[r2SCAN+rVV10] a rearranged form of amorphous Ta2O5 with OH, after adsorbing 0.8 HF per nm², 1.27 nm² cell (remark: from a provisional projection; one patch of a glass that a learned potential made): mean ICOHP of the intact back bonds to Ta before the modification (surface O bonded to 1 H of the added atoms) = -6.59 eV, mean ICOHP of the intact back bonds to Ta after the modification (surface O bonded to 1 H of the added atoms) = -4.24 eV